Within RPBE, B diffusion along the (20-21)[1-210] symmetric tilt grain boundary in hcp Ru (remark: the same calculation in r2SCAN missed its lab check) is found to have a ΔE<sub>sub</sub> of B relative to the most stable B state there of 0.93 eV and an excess energy of B on an interstitial site over the most favorable B configuration there of 0.00 eV. Within PBEsol, B diffusion within the Σ5 symmetric tilt grain boundary with (210) boundary plane and [001] tilt axis in fcc Ir (remark: the same calculation in r2SCAN missed its lab check) is found to have a ΔE<sub>sub</sub> of B relative to the most stable B state there of 1.14 eV and an excess energy of B on an interstitial site over the most favorable B configuration there of 0.00 eV.